Simulation summary

DFT-r2SCAN run on Nb4SnGeC2 in P-6m2 finished: plasma frequency = 4.64 eV, rms Fermi velocity = 4.99 ×10⁵ m/s, resistivity times mean free path = 13.4 ×10⁻¹⁶ Ω m², lowest plasma frequency = 3.46 eV, highest plasma frequency = 5.14 eV, resistivity times mean free path along best axis = 11.0 ×10⁻¹⁶ Ω m²